Computed values

With r2SCAN with HSE06 band edges, we obtain for an oxygen monovacancy (VO) in Nb2Ca4O9 [#14] (Wyckoff 4e, x = 0.48, y = 0.21, z = 0.22) (remark: further charges may be stable) a (+/2+) level's depth below the conduction band minimum of 1.01 eV and a (0/+) level's depth below the conduction band minimum of 0.53 eV.